{"compound": "clean silicon (001) 2×1 surface under an equibiaxial in-plane strain of −3.0%", "system": "reaction PH3(g) → PH2* + H* (dissociative adsorption) at the two atoms of one dimer (bare Si and bare Si), 2.22 nm² cell", "method": "r²SCAN+rVV10", "zero-point energy correction to the activation energy from the adsorbed state [eV]": -0.10, "difference in zero-point energy between the transition state and the separated reactants [eV]": 0.00, "zero-point energy correction to the adsorption energy before reaction [eV]": 0.10, "zero-point vibrational energy (ZPVE) correction to the reaction energy of the product relative to the separated reactants [eV]": 0.06}
{"compound": "α-cristobalite SiO2(101) with 4.9 single silanols per nm²", "system": "etch step (*O)2ZrF2 + HF(g) + H2O(g) → (*O)ZrF3···*OH + H2O(g) (HF adding across the Zr-O back bond, with H2O as the proton's relay; once the site has reacted with 1 HF; Zr in place of the reacting Si atom; the site also has a dative bond to *OH), 1.63 nm² cell", "method": "r²SCAN+rVV10", "remark": "a lower adsorbed state, with the proton already passed, may exist", "ZPE correction to the activation energy from the adsorbed state [eV]": 0.00, "zero-point correction ΔE_ZPE to the adsorption energy of the co-adsorbed reactant pair [eV]": 0.16}